Computed values

L12 Au3Ag (Pm-3m) was studied in DFT-LDA, where its mean Fermi velocity equals 9.415 10⁵ m/s.